Crystal & Symmetry & Method & Theoretical band gap [eV] \\
\hline
NaIn2GaCl4 & P2/m & DFT-LDA & 0.6 \\
K3Ta2SbO9 & P-3m1 & DSH+SOC & 5.8 \\